{"formula": "zinc-blende SiGe", "sg": "F-43m", "xc": "PBE", "total-energy difference E − E_I-4m2 [meV/atom]": -282.3}